Simulation summary

wurtzite GaN (P63mc), Cd on Ga's site next to Fe on Ga's site, charge -1, spin 5/2, about Cs symmetry, nucleus: Ga with 4 N at 1.94 to 1.95 Å, 3.17 Å from the atom with the most spin, mean of 2 alike, the higher in isotropic coupling's size of 2 such
functional: PBEsol on HSE06 geometries
remark: the isotropic part lacks core polarization
Fermi contact term for ⁶⁹Ga: 10.2 MHz
Ga-69 dipolar hyperfine constant A<sub>dip</sub> (A∥ = A<sub>iso</sub> + 2A_dip): 1.07 MHz